Computed values

orthorhombic Sr2SnTe3Se (space group Ama2, orthorhombic) | DFT-LDA (remark: doubtful: it includes the strain energy of another functional's geometry) | formation enthalpy -1.09 eV/atom
orthorhombic Cd3SnSe2Te2 (space group Fmm2, orthorhombic) | HSE | lowest optical-branch frequency at the BZ center (negative for an imaginary mode) 20.23 cm⁻¹
tetragonal ZnGa2SiAs4 (space group I-42m, tetragonal) | PET-OMAD-S (machine-learned potential) (remark: without LO-TO splitting) | highest phonon wavenumber at q = 0 (without LO–TO splitting) 376 cm⁻¹
tetragonal ordered Sn0.5Ge3.5C (space group I-4m2, tetragonal), +2% biaxial strain in the (100) plane, other dimensions held | r²SCAN (remark: without LO-TO splitting) | highest phonon wavenumber at q = 0 (without LO–TO splitting) 494 cm⁻¹
K4Cu4SeS3 (space group Imm2) | PET-OMAD-S+D3(BJ) (machine-learned potential) (remark: without LO-TO splitting) | highest phonon wavenumber at q = 0 (without LO–TO splitting) 340 cm⁻¹
rhombohedral In5NP2As2 (space group R3m, rhombohedral) | vdW-DF3-opt1 (remark: without LO-TO splitting) | highest phonon wavenumber at q = 0 (without LO–TO splitting) 489 cm⁻¹
monoclinic MgZn3Se3Te (space group Cm, monoclinic) | LAK (remark: doubtful: it includes the strain energy of another functional's geometry) | formation enthalpy -0.92 eV/atom
orthorhombic Zr2Mo (space group Fmmm, orthorhombic) | DFT-LDA | near-Fermi-level density of states (DOS, window half-width ≈ 0.4 eV) 1.432 states/eV per atom